Crystal, Symmetry, Functional, Computed largest Eg near the Fermi energy [eV], Computed gap between the highest occupied and lowest unoccupied levels [eV]
HgCoC4N4Se4, I-4, BLYP+U, 2.159, 2.159